First-principles data

DFT (r2SCAN) gives hexagonal Au3Cu2Ba (space group P6/mmm, hexagonal) (remark: metallic, and in good metals electrons carry most of the heat) a B/G ratio of 4.37, a longitudinal wave velocity of 3.14 km/s, a transverse sound velocity of 1.32 km/s, an average sound velocity of 1.49 km/s, a Debye temperature of 163 K and a κL,min of 0.44 W m⁻¹ K⁻¹.